First-principles data

HgZn$_{5}$Te$_{6}$ (P31m, no. 157) by DFT-HSE06 (remark: doubtful: it includes the strain energy of another functional's geometry) → energy of mixing from ZnTe and HgTe in the P63mc structure 2.293 meV/atom